formula & symmetry & theory & largest screened d-shell local moment in the paramagnetic phase [μ_B] & largest unscreened (instantaneous) d-shell local moment [μ_B] & quasiparticle mass renormalisation \\
\hline
Ga2Mg3Rh & Immm & PBEsol+DMFT & 0.066 & 1.048 & 1.040 \\